1. HfS₂ (P-3m1) with 2.08% of the S sites occupied by N (6.2×10²⁰ cm⁻³), undoped r2SCAN+rVV10 cell shape and volume, layered bulk with periodically placed neutral dopants: r2SCAN+rVV10 (remark: not checked against measurements) mean stress-free linear lattice strain -0.409 %, (c − c₀)/c₀ expected on cell optimisation -0.953 %, fractional change in lattice spacing normal to c if the supercell were relaxed -0.136 %, linear lattice dilation per unit dopant density -6.58 Å^3, calculated strain-only band gap change ΔEg on doping -0.053 eV
2. P6_3mc ZnO with a substitutional Ge_Zn concentration of 8.8×10²⁰ cm⁻³ (2.08% of Zn sites), ordered array of charge-neutral dopants, undoped r2SCAN cell parameters, dopant point group 3m: r²SCAN (remark: not checked against measurements) mean stress-free linear lattice strain 0.208 %
3. 2H-phase WSe₂ (P63/mmc) with 6.25% substitution of Br for Se (dopant density 2.0×10²¹ cm⁻³), undoped r2SCAN+rVV10 cell shape and volume, layered bulk with periodically placed neutral dopants: r2SCAN+rVV10 (remark: not checked against measurements; rough, as the carriers share unlike valleys) mean stress-free linear lattice strain -0.021 %, (c − c₀)/c₀ expected on cell optimisation 0.057 %, fractional change in lattice spacing normal to c if the supercell were relaxed -0.059 %, linear lattice dilation per unit dopant density -0.10 Å^3, calculated strain-only band gap change ΔEg on doping 0.003 eV
4. InGaZnO4 (R3m) with Te on 11.1% of the In sites (1.4×10²¹ cm⁻³), crystal with Ga and Zn in separate layers, periodic array of neutral dopants, at the undoped r2SCAN lattice, site symmetry m: r²SCAN (remark: not checked against measurements; another form is close in energy, and other methods may prefer it) mean stress-free linear lattice strain 0.404 %, (c − c₀)/c₀ expected on cell optimisation 0.159 %, fractional change in lattice spacing normal to c if the supercell were relaxed 0.527 %, linear lattice dilation per unit dopant density 2.97 Å^3, calculated strain-only band gap change ΔEg on doping -0.041 eV